DFT results

bixbyite In₂O₃, substitutional Co impurity at the In site (CoIn), charge -1, spin 3/2, on the In site with 6 O at a mean 2.19 Å, about C2 symmetry, nucleus: In with 6 O at 2.15 to 2.21 Å, 3.33 Å from the atom with the most spin, mean of 2 alike by HSE06 hybrid DFT (remark: the isotropic part lacks core polarization) => ¹¹⁵In HFC tensor principal value closest to zero -6.26 MHz, A(¹¹⁵In) principal value (second largest in magnitude) -6.96 MHz, ¹¹⁵In HFC tensor principal value of greatest magnitude -7.51 MHz
zinc-blende InP (F-43m), S on P's site next to a vacancy of In, charge 0, spin 1, about Cs symmetry, nucleus: In with 4 P at 2.54 to 2.57 Å, 2.56 Å from the atom with the most spin, mean of 2 alike by HSE06 hybrid DFT (remark: the ground state is unsure; the isotropic part lacks core polarization) => ¹¹⁵In HFC tensor principal value closest to zero -51.8 MHz, A(¹¹⁵In) principal value (second largest in magnitude) -53.0 MHz, ¹¹⁵In HFC tensor principal value of greatest magnitude -55.5 MHz